Computed values

formula	symmetry	method	calculated band gap [eV]
CsCuTe	P63/mmc	DFT-HSE06	1.5